At the r²SCAN level, Ga3Ni5 (No. 55) shows a width of hyperbolic range of 0.00 eV and a mean interband ε2 from 800 to 2500 nm of 56.
According to r²SCAN, Cu3Pt2Zn4 (No. 12) has a width of hyperbolic range of 0.00 eV and a mean interband ε2 from 800 to 2500 nm of 38.
At the r2SCAN+rVV10 level, ordered YTe0.75S0.25 (No. 65) shows a width of hyperbolic range of 0.00 eV and a mean interband ε2 from 800 to 2500 nm of 20.
At the r²SCAN level, Ca2Pd5Zn2In (P4/mbm) shows a width of hyperbolic range of 0.00 eV and a mean interband ε2 from 800 to 2500 nm of 36.